Computed values

Fe2Ge3 (space group P-4c2, tetragonal); RPBE; formation energy: -0.1 eV/atom